First-principles data

| Crystal | Space group | System | Theory | Result |
|---|---|---|---|---|
| orthorhombic SnGe3O8 | Cmmm, No. 65 | - | HSE06 | cell volume per atom 9.9 A^3/atom |
| trigonal ScLuTe2 (10-12) | P-3m1, No. 164 | - | r²SCAN+rVV10 | specific surface energy 0.88 J/m2 |
| orthorhombic GaZn4Pt5 | Pmmm, No. 47 | spin-orbit: if heavy | the Boltzmann equation for a metal (r²SCAN, scaled by Ziman's formula, with PBEsol's spin-orbit correction) | electrical resistivity due to phonon scattering at 77 K in the Ziman approximation, using r2SCAN with any correction for spin-orbit interaction 1.11 μΩ-cm |
| orthorhombic SrLiSb (210) | Pnma, No. 62 | - | r²SCAN+rVV10 | specific surface energy 0.74 J/m2 |
| LiY6Al3S14 | P3 | - | r²SCAN with the gap of HSE06, with independent particles | imaginary refractive index k of the film at 193 nm 1.78; 193 nm refractive index (RI) of the film 2.66 |
| trigonal HgTe5 | P3221, No. 154 | - | r²SCAN+rVV10 | modulus of rigidity 15 GPa; elastic modulus (E) 37 GPa |
| orthorhombic AlCaSi | Pnma, No. 62 | - | r2SCAN | net magnetization 0.00 Bohr magnetons per atom |
| monoclinic VCuTlCs2Te4 | C2, No. 5 | - | r2SCAN | cell volume per atom 41.2 A^3/atom |
| TlSbTeO6 | Imma | - | r²SCAN+rVV10 | crystallographic density D_x 7.00 g/cm³; energy relative to competing phases -54 meV per atom; cohesive energy per atom 4.06 eV atom⁻¹ |
| tetragonal Hg2Sr3H4 | I4/mmm, No. 139 | - | r2SCAN | crystallographic density D_x 6.02 g/cm³; energy relative to competing phases 47 meV per atom; cohesive energy per atom 2.32 eV atom⁻¹; total density of states (TDOS) at E_F 0.26 per eV per atom |
| trigonal InCd2CsTe4 (0001) | P3121, No. 152 | - | r2SCAN | specific surface energy 0.16 J/m2 |
| LaSi2 | P6/mmm | spin-orbit: if heavy | r2SCAN | Allen-Dynes logarithmic average frequency ω_ln (r2SCAN, any SOC correction included) 16.0 meV; r2SCAN London penetration depth λ_L in the clean limit, including any SOC correction 46 nm; ξ_0 (clean limit, r2SCAN + any SOC correction) 31 nm; r2SCAN pairing gap variation over the Fermi surface, with spin-orbit correction if any 17 %; product λ⟨ω²⟩ of EPC constant and mean square phonon frequency in r2SCAN, with any SOC correction 621 meV² |